r²SCAN predicts that orthorhombic CrGe2 (space group Pnma) (remark: metallic, and in good metals electrons carry most of the heat) has a bulk modulus divided by modulus of rigidity of 1.01, a longitudinal wave velocity of 5.08 km s⁻¹, a shear wave velocity of 3.32 km s⁻¹, a Debye velocity of 3.64 km s⁻¹, a Debye temperature T_D of 434 K and a glass limit of κ_lat of 1.0 W m⁻¹ K⁻¹.
r²SCAN predicts that orthorhombic FeRhPt (space group Cmcm) (remark: metallic, and in good metals electrons carry most of the heat) has a bulk modulus divided by modulus of rigidity of 2.63, a longitudinal wave velocity of 4.94 km s⁻¹, a shear wave velocity of 2.48 km s⁻¹, a Debye velocity of 2.78 km s⁻¹, a Debye temperature T_D of 343 K and a glass limit of κ_lat of 0.95 W m⁻¹ K⁻¹.
r²SCAN gives Cu2HgSnSe2S2 (space group C2) a bulk modulus divided by modulus of rigidity of 2.83, a longitudinal wave velocity of 3.98 km s⁻¹, a shear wave velocity of 1.95 km s⁻¹, a Debye velocity of 2.19 km s⁻¹, a Debye temperature T_D of 229 K and a glass limit of κ_lat of 0.54 W m⁻¹ K⁻¹.
r²SCAN predicts that rhombohedral Lu6UO12 (space group R-3) has a bulk modulus divided by modulus of rigidity of 2.46, a longitudinal wave velocity of 4.96 km s⁻¹, a shear wave velocity of 2.55 km s⁻¹, a Debye velocity of 2.86 km s⁻¹, a Debye temperature T_D of 358 K and a glass limit of κ_lat of 1.0 W m⁻¹ K⁻¹.
r²SCAN predicts that rhombohedral Ta7Al6 (space group R-3m) (remark: metallic, and in good metals electrons carry most of the heat) has a bulk modulus divided by modulus of rigidity of 1.80, a longitudinal wave velocity of 5.28 km s⁻¹, a shear wave velocity of 2.99 km s⁻¹, a Debye velocity of 3.32 km s⁻¹, a Debye temperature T_D of 388 K and a glass limit of κ_lat of 0.97 W m⁻¹ K⁻¹.
r2SCAN+rVV10 gives monoclinic La6AuTe5 (space group C2/m) (remark: metallic, and in good metals electrons carry most of the heat) a bulk modulus divided by modulus of rigidity of 2.07, a longitudinal wave velocity of 3.70 km s⁻¹, a shear wave velocity of 2.00 km s⁻¹, a Debye velocity of 2.24 km s⁻¹, a Debye temperature T_D of 207 K and a glass limit of κ_lat of 0.41 W m⁻¹ K⁻¹.
r²SCAN gives cubic Mg3Ir2Al (space group Fd-3m) (remark: metallic, and in good metals electrons carry most of the heat) a bulk modulus divided by modulus of rigidity of 1.75, a longitudinal wave velocity of 5.04 km s⁻¹, a shear wave velocity of 2.87 km s⁻¹, a Debye velocity of 3.19 km s⁻¹, a Debye temperature T_D of 371 K and a glass limit of κ_lat of 0.92 W m⁻¹ K⁻¹.
r²SCAN gives trigonal Y9Al3O2 (space group P-3m1) (remark: metallic, and in good metals electrons carry most of the heat) a bulk modulus divided by modulus of rigidity of 1.70, a longitudinal wave velocity of 5.27 km s⁻¹, a shear wave velocity of 3.03 km s⁻¹, a Debye velocity of 3.36 km s⁻¹, a Debye temperature T_D of 351 K and a glass limit of κ_lat of 0.77 W m⁻¹ K⁻¹.